Simulation summary

Within r2SCAN+rVV10, the band of the Si-O stretch of O bonded to Hf and Si (one mode per cell) at the reacting site before the step O-Hf(C5H5)(OH)2* + H2O → O-Hf(OH)3* + CpH (earlier: HfCp(NMe2)3 binds at O-H and loses NMe2 as HNMe2, then H2O replaces the grafted group's NMe2 with OH, releasing HNMe2 (twice)) on α-cristobalite SiO2(101) with 4.9 single silanols per nm² (1.6 nm² cell) is found to have a mean length of the stretching bonds of 1.599 Å, a Cartesian force constant between the bond's two atoms (along the bond) of 28.2 eV/Å² and a share of the named motion in the band of 56 %.